Simulation summary

crystal & space group & theory & bulk modulus [GPa] \\
\hline
hexagonal Sc$_3$Zr$_3$MnBiSb & P$\bar{6}$ & MACE-MPA-0 (machine-learned potential) & 63 \\